| compound | symmetry | case | functional | result |
|---|---|---|---|---|
| HfZrO4 | P-1, triclinic | W on the Hf site, atomically ordered alloy | hybrid DFT (HSE06) | distance between W and its nearest neighbor O in the -3 charge state 2.04 angstrom; W dopant offset from the lattice site at q = -3 0.59 angstrom; distance between W and its nearest neighbor O in the -4 charge state 2.07 angstrom; W dopant offset from the lattice site at q = -4 0.66 angstrom |
| MgZnO2 | Pmc21, orthorhombic | W on the Mg site, atomically ordered alloy | DD-RSH-CAM | distance between W and its nearest neighbor O in the +4 charge state 1.75 angstrom; W dopant offset from the lattice site at q = +4 0.06 angstrom; distance between W and its nearest neighbor O in the +3 charge state 1.82 angstrom; W dopant offset from the lattice site at q = +3 0.13 angstrom; distance between W and its nearest neighbor O in the +2 charge state 1.91 angstrom; W dopant offset from the lattice site at q = +2 0.32 angstrom |